compound	space group	functional	softest optical mode frequency at q = 0 (negative if unstable) [cm^-1]
PtNi3Ge2	P3m1	PET-OMat-S (machine-learned potential)	39.85
CsRb2PO4	I-42m	DFT (PBEsol)	-33.20
La6Sn3O2	I4/mmm	MACE-MPA-0 (machine-learned potential)	35.08
Hf$_2$S$_5$SeSn	P3m1, trigonal	PET-OMat-S+D3(BJ) (machine-learned potential)	22.10
GeI$_6$Mn$_2$	P$\bar{3}$1m, trigonal	rev-vdW-DF2	47.69
Ag$_4$Al$_5$	P$\bar{1}$, triclinic	MACE-MPA-0 (machine-learned potential)	61.24
HgS$_2$Te$_3$Zn$_4$	Cm, monoclinic	MACE-MPA-0 (machine-learned potential)	24.98
Ba2 Bi1 Hf1 O6	R-3, no. 148	SevenNet-l3i5 (machine-learned potential)	21.72